First-principles data

At the r2SCAN meta-GGA level, orthorhombic CuAuIn2S4 (Fmm2) shows a mean phonon frequency (Cu) of 109 cm-1, a mean phonon frequency (Au) of 66 cm-1, a mean phonon frequency (In) of 117 cm-1 and a mean phonon frequency (S) of 258 cm-1.
At the r2SCAN meta-GGA level, LaBiO4 (C2/c) (at 300 K) shows a lattice thermal conductivity within one 100 nm grain (a) of 3.8 W/(m K), a lattice thermal conductivity within one 100 nm grain (b) of 2.5 W/(m K) and a lattice thermal conductivity within one 100 nm grain (c) of 3.4 W/(m K).